DFT results

An O atom (bonded to 2 Ga and 1 Zn; 3.30 Å from the defect) at interstitial H (charge +1; as a hydroxyl; nearest metals Ga at 2.5 Å, Ga at 2.6 Å, Ga at 2.7 Å, Zn at 2.9 Å and Ga at 2.9 Å) in amorphous ternary oxide containing gallium and zinc in a mole ratio of 2 to 1 was studied in r2SCAN (remark: such values missed their lab check; a learned potential made the glass; includes a lasting rearrangement of the glass), where its quadrupole coupling C_Q of ¹⁷O equals 5.15 MHz and its field-gradient asymmetry η equals 0.61.
Within HSE06 on r²SCAN geometries, an O atom (neighbours Ga at 1.85 Å (which has 4 O), Zn at 1.90 Å (4 O), Zn at 1.97 Å (4 O); 3.88 Å from the defect) at interstitial H (charge -1; as H on metal; nearest metals Ga at 1.6 Å, Ga at 2.4 Å, Zn at 3.0 Å, Zn at 3.2 Å and Zn at 3.3 Å) in amorphous ternary oxide containing gallium and zinc in a mole ratio of 1 to 2 (remark: such values missed their lab check; a learned potential made the glass; usually not the lowest form at this charge; includes a lasting rearrangement of the glass) is found to have a quadrupole coupling C_Q of ¹⁷O of -6.48 MHz and a field-gradient asymmetry η of 0.74.
Within LAK on r²SCAN geometries, an O atom (bonded to 1 Ga and 2 Zn; to 2 Ga and 2 Zn without the defect; 2.26 Å from the defect) at an O vacancy holding one H (charge +1; as H on metal; the missing O was bonded to 1 Ga and 3 Zn; nearest metals Zn at 1.9 Å, Ga at 2.0 Å, Zn at 2.0 Å, Zn at 2.4 Å and Zn at 3.1 Å) in amorphous Ga-Zn oxide (Ga:Zn = 1:5) (remark: such values missed their lab check; a learned potential made the glass) is found to have a quadrupole coupling C_Q of ¹⁷O of 3.55 MHz.
An O atom (bonded to 2 Ga and 1 Zn at 1.84 to 1.92 Å) in amorphous ternary oxide containing gallium and zinc in a mole ratio of 5 to 1 (defect-free, quenched sample 7) was studied in HSE06 on r²SCAN geometries (remark: such values missed their lab check; a learned potential made the glass), where its quadrupole coupling C_Q of ¹⁷O equals 6.67 MHz.
An O atom (bonded to 1 Ga and 2 Zn at 1.78 to 1.97 Å) in amorphous oxide with a metal composition of In:Ga:Zn = 2:1:3 (defect-free, quenched sample 7) was studied in r2SCAN (remark: such values missed their lab check; a learned potential made the glass), where its quadrupole coupling C_Q of ¹⁷O equals 5.20 MHz and its field-gradient asymmetry η equals 0.65.
Within LAK on r²SCAN geometries, an O atom (bonded to 1 In and 2 Ga; 3.56 Å from the defect) at interstitial H (charge +1; as a hydroxyl; nearest metals Ga at 2.4 Å, Zn at 2.5 Å, Ga at 3.1 Å, Ga at 3.2 Å and Ga at 3.3 Å) in amorphous oxide with a metal composition of In:Ga:Zn = 1:4:1 (remark: such values missed their lab check; a learned potential made the glass; includes a lasting rearrangement of the glass) is found to have a quadrupole coupling C_Q of ¹⁷O of 5.41 MHz.
Within r2SCAN, an O atom (bonded to 2 In and 1 Ga at 1.85 to 2.16 Å) in amorphous ternary oxide containing indium and gallium in a mole ratio of 2 to 1 (defect-free, quenched sample 7) (remark: such values missed their lab check; a learned potential made the glass) is found to have a quadrupole coupling C_Q of ¹⁷O of 5.08 MHz and a field-gradient asymmetry η of 0.34.
An O atom (bonded to 3 In and 1 Zn; 3.13 Å from the defect) at an O vacancy with one H 3.3 Å away (charge -1; as H on metal; the missing O was bonded to 2 Ga and 1 Zn; the metals nearest to the vacant site are In at 1.5 Å, Ga at 1.8 Å, Zn at 2.1 Å, In at 3.2 Å and Ga at 3.3 Å) in amorphous oxide with a metal composition of In:Ga:Zn = 1:2:1 was studied in LAK on r²SCAN geometries (remark: such values missed their lab check; a learned potential made the glass; metals trap two of the electrons, and in HSE06 such forms are almost never as stable as charge +1), where its quadrupole coupling C_Q of ¹⁷O equals 3.59 MHz.
An O atom (bonded to 4 Ga at 1.90 to 2.13 Å) in amorphous ternary oxide containing indium and gallium in a mole ratio of 1 to 5 (defect-free, quenched sample 5) was studied in r2SCAN (remark: such values missed their lab check; a learned potential made the glass), where its quadrupole coupling C_Q of ¹⁷O equals -2.80 MHz and its field-gradient asymmetry η equals 0.72.
Within HSE06 on r²SCAN geometries, an O atom (bonded to 1 Ga and 2 Zn at 1.84 to 1.97 Å) in amorphous oxide with a metal composition of In:Ga:Zn = 3:2:1 (defect-free, quenched sample 8) (remark: such values missed their lab check; a learned potential made the glass) is found to have a quadrupole coupling C_Q of ¹⁷O of -4.47 MHz.
Within r2SCAN, an O atom (bonded to 4 Zn; 3.12 Å from the defect) at an O vacancy (charge 0; the missing O was bonded to 1 In and 2 Zn; nearest metals Zn at 1.6 Å, Zn at 1.6 Å, In at 1.9 Å, Zn at 3.3 Å and Zn at 3.4 Å) in amorphous ternary oxide containing indium and zinc in a mole ratio of 1 to 2 (remark: such values missed their lab check; a learned potential made the glass) is found to have a quadrupole coupling C_Q of ¹⁷O of -3.32 MHz and a field-gradient asymmetry η of 0.87.
An O atom (bonded to 1 In and 2 Ga; 2.83 Å from the defect) at an O vacancy holding one H (charge +1; as H on metal; the missing O was bonded to 1 In and 3 Ga; nearest metals Ga at 1.9 Å, Ga at 1.9 Å, Ga at 2.4 Å, In at 2.7 Å and Ga at 3.2 Å) in amorphous ternary oxide containing indium and gallium in a mole ratio of 1 to 2 was studied in HSE06 on r²SCAN geometries (remark: such values missed their lab check; a learned potential made the glass; the sign means little, as η is near 1), where its quadrupole coupling C_Q of ¹⁷O equals -5.18 MHz.